Computed values

[r2SCAN+D3(BJ)-ATM] monoclinic Mo₂S₃Te (space group C2/m), 2D slab, 1 layer: formation enthalpy = -0.8 eV per atom
[DFT (PBEsol)] tetragonal Au₅Ag₄ (space group I4/mmm): formation enthalpy = 0.0 eV per atom
[SCAN+rVV10] orthorhombic NbCo₅ (space group Cmmm) (remark: doubtful: it includes the strain energy of another functional's geometry): formation enthalpy = 0.0 eV per atom
[SOGGA11] In4Sn4Bi3Sb (space group P3m1) (remark: doubtful: it includes the strain energy of another functional's geometry): formation enthalpy = -0.1 eV per atom
[DFT (PBEsol)] tetragonal IrPt₄Ni₅ (space group P4/mmm): formation enthalpy = -0.1 eV per atom
[DFT (PBEsol)] cubic MoGe (space group P2₁3): formation enthalpy = -0.2 eV per atom
[DFT (LDA)] hexagonal BaMg₂ (space group P6₃/mmc) (remark: doubtful: it includes the strain energy of another functional's geometry): formation enthalpy = -0.1 eV per atom [experiment: formation enthalpy = -0.022 eV/atom (Laves phase)]
[MACE-MPA-0 (machine-learned potential)] orthorhombic Mo₂WPt₆Ni₃ (space group Cmmm): formation enthalpy = -0.2 eV per atom
[DFT (PBEsol)] tetragonal TbCo₂B₂ (space group I4/mmm) (remark: not the ground state): formation enthalpy = -0.6 eV per atom
[MACE-MPA-0 (machine-learned potential)] W4Cr5 (space group I4/mmm): formation enthalpy = 0.1 eV per atom
[DFT (PBEsol)] tetragonal HfTa₂N (space group P4/nmm): formation enthalpy = -0.9 eV per atom
[MS1] hexagonal NbIrIn (space group P6̄2m) (remark: doubtful: it includes the strain energy of another functional's geometry): formation enthalpy = -0.3 eV per atom